First-principles data

- TaPt2Al in P4/mmm: vdW-DF3-opt1 heat of formation -0.8 eV per atom
- dolomite-type SrMgC2O6: MACE-MPA-0 (machine-learned potential) heat of formation -2.3 eV per atom